DFT results

detailed balance with unit sticking on RPBE//rev-vdW-DF2 gives SiH2Cl2 adsorbed on the Mo (111) facet (remark: the same calculation in rev-vdW-DF2 missed its lab check on binding energies; some starts fell apart, so it may be short-lived) a log10 k_des (s⁻¹) at 200 °C of 4.4, a log10 k_des (s⁻¹) at 300 °C of 6.5 and a log10 k_des (s⁻¹) at 400 °C of 7.9.